Compound; Case; Theory; Result
chd adsorbed on Mo(110) precovered with 10.7 H per nm²; 1.12 nm² cell, chd: 1,3-cyclohexadiene; rev-vdW-DF2; "shortest bond from adsorbate C to surface Mo 2.20 Å; shortest bond from adsorbate H to surface Mo 2.14 Å; longest C-C bond length within the adsorbate 1.54 Å"
C2H4/Mo3Si(110) (Si-terminated); -; rev-vdW-DF2; "shortest bond from adsorbate C to surface Mo 2.21 Å; shortest bond from adsorbate C to surface Si 2.10 Å; longest C-H bond length within the adsorbate 1.10 Å; C-C bond length within the adsorbate 1.47 Å"